DFT results

[RPBE on r²SCAN geometries] Sn_Ti substitutional defect in amorphous Ti42C17N41, site-averaged (remark: not checked against measurements; a learned potential made the glass; some hops differ from the host atom's; sites were chosen for an easy hop of the host's atom): solute–vacancy binding energy for an adjacent Ti vacancy (positive = attraction) = 0.75 eV